[HSE06] rhombohedral ordered Mg0.25Cd0.25Hg0.5Te(11-20) slab [R3m], 4.6 Å film: average distance from each atom to its closest neighbor = 2.744 Å, film thickness (nucleus to nucleus) = 2.829 Å, shortest interatomic distance d_min = 2.717 Å
[PBEsol] monoclinic Fe3Co2Ni7(001) slab [C2], 18.1 Å film: average distance from each atom to its closest neighbor = 2.434 Å, film thickness (nucleus to nucleus) = 16.05 Å, shortest interatomic distance d_min = 2.394 Å